Computed values

Formula & Method & Remark & Electron barrier [eV] & Hole barrier [eV] \\
\hline
P213 RhSi(110) on P42/mnm ZnF2(110), fit 2 & r2SCAN+rVV10 with HSE06 band edges & this method failed a lab check: a barrier's change between two metals on one substrate & 1.51 & 4.64 \\
CaO(100) with a Nb$_{5}$Si$_{3}$(100) overlayer & r2SCAN+rVV10 with HSE06 band edges & this method failed a lab check: a barrier's change between two metals on one substrate & 1.58 & 3.73 \\
BaMg$_{2}$P$_{2}$(0001) with a HfTe$_{3}$(001) overlayer & r2SCAN+rVV10 with HSE06 band edges & this method failed a lab check: a barrier's change between two metals on one substrate & 1.56 & 0.201 \\
I4/m Ti5Te4(110) on Fm-3m BaS(100) & r2SCAN+rVV10 with HSE06 band edges & this method failed a lab check: a barrier's change between two metals on one substrate & 0.843 & 2.22 \\